hexagonal niobium diselenide in No. 194, Ir_Nb (site 2 of 2), sublattice concentration 1/12; MS-PBEl (remark: doubtful: it includes the strain energy of another functional's geometry); substitutional energy: 2.0 eV
ScRh3C in Pm-3m, Mg substituting for Sc, 1 in 8; SevenNet-0 (machine-learned potential); substitutional energy: 1.0 eV
tetragonal Ba1 Ga6 Zn2 in No. 123, Al_Ga (10-fold site), sublattice concentration 1/24; HSE; substitutional energy: -0.1 eV
tetragonal Ag1 Pt1 Zr4 in No. 123, Cu_Pt, sublattice concentration 1/4; vdW-DF3-opt1 (remark: doubtful: it includes the strain energy of another functional's geometry); substitutional energy: 1.8 eV
monoclinic Ba1 Ga1 O8 P2 in No. 12, S_P, sublattice concentration 1/8; HSE (remark: doubtful: it includes the strain energy of another functional's geometry); substitutional energy: 0.5 eV
trigonal Al6 Cu2 Mo1 in No. 164, Fe_Mo, sublattice concentration 1/4; MACE-MPA-0 (machine-learned potential); substitutional energy: -1.0 eV
orthorhombic Cl3 Li1 Zn1 in No. 36, Cu_Zn, sublattice concentration 1/6; HSE06+D3(BJ) (remark: doubtful: it includes the strain energy of another functional's geometry); substitutional energy: 2.3 eV
trigonal Al6 As1 P3 Sb2 in No. 156, Ge_Al (site 4 of 6), sublattice concentration 1/18; r²SCAN (remark: doubtful); substitutional energy: 1.5 eV
tetragonal B2 C1 Rh2 Th1 in No. 139, S_B, sublattice concentration 1/10; HSE; substitutional energy: 1.6 eV
tetragonal Al2 Cu9 Ga1 in No. 123, Pb_Al, sublattice concentration 1/8; PET-OMat-S (machine-learned potential); substitutional energy: 2.2 eV
rhombohedral As7 B1 Ga5 In1 in No. 160, Cd_In, sublattice concentration 1/4; PET-OMat-S (machine-learned potential); substitutional energy: 0.5 eV
NbWMoSe6 in Cm, N substituting for Se (site 3 of 6), 1 in 18; HSE06+D3(BJ) (remark: doubtful: it includes the strain energy of another functional's geometry); substitutional energy: 1.7 eV
monoclinic Cu2 O4 Si1 Zn1 in No. 12, S_O (4-fold site), sublattice concentration 1/16; GGA-PBEsol; substitutional energy: 3.4 eV
TaAl in I41/amd, Ga substituting for Al, 1 in 18; r²SCAN; substitutional energy: 0.1 eV
skippenite (Bi2Se2Te), Si_Te, sublattice concentration 1/7; vdW-DF3-opt1 (remark: doubtful: it includes the strain energy of another functional's geometry); substitutional energy: 2.6 eV
Ti7Al in Fm-3m, Ga substituting for Al, 1 in 4; r²SCAN; substitutional energy: -0.2 eV
hexagonal Cu3 Sn1 in No. 194, Mo_Sn, sublattice concentration 1/6; HSE; substitutional energy: 3.1 eV
cubic K2 O3 Pb2 in No. 199, Sn_Pb, sublattice concentration 1/8; MACE-MPA-0 (machine-learned potential); substitutional energy: -0.7 eV
rhombohedral La1 N2 Zr1 in No. 166, P_N, sublattice concentration 1/14; PET-OMat-S (machine-learned potential); substitutional energy: 1.9 eV
tetragonal Al2 Ir2 Mn3 Ti1 in No. 115, Ti-site vanadium, sublattice concentration 1/4; MACE-MPA-0 (machine-learned potential); substitutional energy: 0.6 eV
Ti7Bi in I4/mmm, Nb substituting for Ti (next to 4 Bi and 8 Ti), 1 in 28; LDA (remark: doubtful: it includes the strain energy of another functional's geometry); substitutional energy: 0.6 eV
LaPdHg in P31m, Co substituting for Pd (next to 6 Hg and 3 La), 1 in 9; r2SCAN+rVV10; substitutional energy: 1.9 eV
orthorhombic Ca1 Cu2 O3 in No. 59, Sc_Ca, sublattice concentration 1/8; GGA-PBEsol (remark: doubtful); substitutional energy: -1.7 eV
tetragonal Al2 Ti1 in No. 141, Ni_Ti, sublattice concentration 1/8; OFR2 (remark: doubtful: it includes the strain energy of another functional's geometry); substitutional energy: 1.0 eV
BaMgAgGe2 in I-4m2, In substituting for Ge, 1 in 18; HSE; substitutional energy: 0.3 eV
zinc-blende indium antimonide in No. 216, S_Sb, sublattice concentration 1/16; PET-OMAD-S (machine-learned potential); substitutional energy: -0.6 eV
rhombohedral Cu1 Ga2 La1 Pt4 in No. 166, Si_Ga, sublattice concentration 1/8; r²SCAN; substitutional energy: -0.1 eV
L10 VRh, Nb_Rh, sublattice concentration 1/16; GGA-PBEsol; substitutional energy: 1.2 eV
monoclinic As1 Ga3 In1 N3 in No. 8, P_N (next to 3 Ga and 1 In), sublattice concentration 1/12; r2SCAN+SOC (remark: doubtful: it includes the strain energy of another functional's geometry); substitutional energy: -0.2 eV
orthorhombic In1 N4 Sc2 Y1 in No. 47, Ga_In, sublattice concentration 1/4; GGA-PBEsol; substitutional energy: -0.4 eV
tetragonal scheelite bismuth vanadate, Zn_Bi, sublattice concentration 1/4; HSE (remark: doubtful: it includes the strain energy of another functional's geometry); substitutional energy: 2.6 eV
MgInGaO4 in Imma, Si substituting for In, 1 in 4; r²SCAN; substitutional energy: -0.9 eV